Calculated properties

the reaction SiH3CH3* → CH3* + SiH3* on Si-terminated MnP-type RhSi(011) (axes b < a < c) precovered with 4.4 CH2CHCH2 per nm², 1.58 nm² cell | r2SCAN+rVV10//rev-vdW-DF2 (remark: the same calculation in rev-vdW-DF2 missed its lab check on clean surfaces' barriers; the layer rearranges into a higher form than its reference, and a lower one may exist; the barrier may be too high, as the path starts above the reactants' lowest state) | reverse activation barrier from the separately adsorbed products: 4.64 eV
interstitial H in amorphous In-Ga-Zn oxide (In:Ga:Zn = 10:1:1), 177-atom sample no. 2 | r2SCAN + transition-state theory (remark: a learned potential made the glass; the activation energy is too high, to judge by measurements) | activation energy of the defect's diffusivity (charge +1, 100 to 400 °C): 1.23 eV | log10 of the diffusivity's Arrhenius prefactor in cm²/s (charge +1, 100 to 400 °C): -1.6
HfC [Fm-3m], Sb on C's site | DFT (r2SCAN) | Bader charge of Sb: -1.05 e | magnetic moment of Sb: 0 μB | relaxation volume: 21.5 Å³ | shortest Sb-Hf distance: 2.57 Å | shortest Sb-C distance: 3.32 Å
the reaction TiI4* → TiI3* + I* on Si-terminated C54-TiSi2(111) precovered with 8.8 CH3 per nm², 1.36 nm² cell | r2SCAN+rVV10//rev-vdW-DF2 (remark: the same calculation in rev-vdW-DF2 missed its lab check on clean surfaces' barriers; the surface itself rearranges; the layer rearranges into a higher form than its reference, and a lower one may exist; may include a further rebuilding of the surface) | activation barrier from the adsorbed reactant: 1.21 eV | energy of the transition state relative to the gas-phase reactant: 0.51 eV
InGaZnO4 (R3m) with Ge on 4% of the Ga sites (4.9×10²⁰ cm⁻³), crystal with Ga and Zn in separate layers, periodic array of neutral dopants, at the undoped r2SCAN lattice, no spin-orbit coupling | DFT (r2SCAN) (remark: the same calculation in HSE06 missed its lab check) | optical effective mass along c (undoped host with as many electrons in rigid bands): 0.355 m_e | optical effective mass perpendicular to c (undoped host with as many electrons in rigid bands): 0.354 m_e
beta-gallium oxide [C2/m, monoclinic], carbon substitutional on oxygen neighboring a sulfur substitutional on oxygen, charge 0, on the O site with 3 Ga at 1.84 to 1.94 Å, atom: S with 1 C at 1.78 Å and 3 Ga at 2.23 to 2.29 Å, part of the defect | DFT (r2SCAN) | Bader charge of S (ground state): -0.56 e
hexagonal La₂O₃(0001) with 5.8 HF nm⁻² adsorbed on the initially clean surface, reaction HF(g) → HF(surface, split or whole), 1.20 nm² surface cell | HSE06//r2SCAN+rVV10 (remark: not checked against measurements; a rebuilt layer, which a real surface needn't reach) | mean reaction energy (from zero up to this coverage): -2.46 eV | mean reaction energy (from 3.3 per nm² up to this coverage): -2.52 eV
bare Mo(110), C atom (bonded to 3 H and Hf, and to 3 Mo of the surface) of intact adsorbed Hf(MeCp)2Me(OMe), coverage 0.65 per nm² | RPBE ΔSCF on r2SCAN+rVV10 geometries (remark: not checked against measurements; partly dissociated, with a bond stretched by over 18%; at best metastable, as a reacted form is lower) | core-level C 1s binding-energy shift (relative to C bonded to 3 H and Hf in gaseous Hf(MeCp)2Me(OMe), after adding the adsorbate-free surface's work function): 1.23 eV